crystal, system, theory, remark, result
freestanding anatase-phase (I41/amd) TiO₂ nanosheet with (101) faces and 6 cation layers, "bare 2×1 supercell of 39 Å² with 1 Ce substituting for Ti, dopants in cation layer 2 from the surface", r²SCAN on r²SCAN+rVV10 geometries, not checked against measurements, solution energy (taking up fluorite CeO2 and giving off rutile TiO2) 1.985 eV per Ce; vacuum-level offset of the doped film minus that of the undoped film (dopant-side face relative to the opposite face) 0.00 eV
freestanding (001)-oriented monoclinic ZrO₂ (P21/c) thin film with a thickness of 6 cation layers, "2×1 cell, bare, 1 Ce_Zr per 54 Å² cell, dopants in the outermost cation layer", LDA on r²SCAN+rVV10 geometries, not checked against measurements, "incorporation energy per Ce dopant from fluorite-structure CeO₂, with monoclinic ZrO₂ as by-product -0.277 eV per Ce; vacuum-level offset of the doped film minus that of the undoped film (dopant-side face relative to the opposite face) -0.50 eV"